| Compound | Symmetry | Case | Theory | Result |
|---|---|---|---|---|
| Sc3MgAl | Cmcm | - | DFT (r2SCAN) | net spin moment 0.2 Bohr magnetons per atom |
| Cu2InAlSe2S2 | C2 | (110) surface | DFT (r2SCAN) | E_surf 0.5 J/m² |